Crystal; Space group; Case; Method; Remark; Result
beta-Si3N4; -; Si_N–V_N center, charge 0, on the N site with 3 Si at 1.73 Å and the N site with 3 Si at 1.73 to 1.74 Å, atom: N with 3 Si at 1.76 to 1.77 Å, 2.7 Å from the defect; r2SCAN; leaves out electrons in basins with no nucleus; "Bader charge of N (ground state) -2.28 e; change in the Bader charge of N (from the perfect crystal) 0.03 e"
amorphous SiO2 with 4.1 OH per nm²; -; "N atom (in C11H24HfN3; bonded to H, 2 C and Hf; donating an H bond to O) of reacted HfCp(NMe2)3 (turned into C11H24HfN3 (with H from the slab, on O)), coverage 0.69 per nm²"; r2SCAN on r2SCAN+rVV10 geometries; "one small patch, and a learned potential made the glass; the surface is metastable, as it has a lower form; other products may be lower"; "Bader charge of N (ground state) -1.17 e; Bader charge of N (with the core hole, counting its charge) -1.17 e; adsorbate's gain of Bader electrons with the core hole (which overstates the charge transfer) 0.06"
O/TiN(111) (1 ML in bulk-continuation N sites, 1/3 of the O present as OH); -; "N atom (in C2H8N, which has no bond to the surface; bonded to 2 H and 2 C; donating 2 H bonds to O) of reacted HNMe2 (turned into C2H8N (with H from the slab, with no bond to the surface)), 1.08 nm⁻² coverage"; r2SCAN on r2SCAN+rVV10 geometries; "an idealized termination; other products may be lower; the hole is probably overscreened in this small cell; a charge-transfer final state, so the main line may lie higher"; "Bader charge of N (with the core hole, counting its charge) -1.24 e; adsorbate's gain of Bader electrons with the core hole (which overstates the charge transfer) 0.47"
wurtzite GaN; P63mc, No. 186; Zn_Ga center, charge -1, atom: N with 3 Ga at 1.91 to 1.92 Å and 1 Zn at 2.02 Å, 2.0 Å from the defect; r2SCAN; -; "Bader charge of N (ground state) -1.60 e; change in the Bader charge of N (from the perfect crystal) 0.01 e"
wurtzite AlN; -; Re_Al center, charge 0, atom: N with 4 Al at 1.91 to 1.95 Å and 1 Re at 2.58 Å, 2.6 Å from the defect; r2SCAN; -; "Bader charge of N (ground state) -2.36 e; change in the Bader charge of N (from the perfect crystal) 0.04 e"
hydroxylated α-Al2O3(0001), with 15.3 bridging OH per nm²; -; "N atom (in C3H8HfN; bonded to 2 C and Hf) of the adsorbed product of the step O-H* + (O)2Hf(NEtMe)2* → (O)3Hf(NEtMe)* + HNEtMe (earlier: Hf(NEtMe)4 binds at O-H and loses NEtMe as HNEtMe, then the grafted group loses NEtMe as HNEtMe to another O-H), coverage 0.73 per nm²"; r2SCAN on r2SCAN+rVV10 geometries; the product may have lower forms; "Bader charge of N (ground state) -1.34 e; Bader charge of N (with the core hole, counting its charge) -1.22 e; adsorbate's gain of Bader electrons with the core hole (which overstates the charge transfer) 0.23"
amorphous InGaZnO4 with a surface OH density of 6.9 nm⁻²; -; "N atom (bonded to 3 H, and to Ga of the surface; donating an H bond to O) of intact adsorbed NH3, 0.86 nm⁻² coverage"; r2SCAN on r2SCAN+rVV10 geometries; "one small patch, and a learned potential made the glass; the surface is metastable, as it has a lower form"; "Bader charge of N (ground state) -1.27 e; Bader charge of N (with the core hole, counting its charge) -1.28 e; adsorbate's gain of Bader electrons with the core hole (which overstates the charge transfer) 0.22"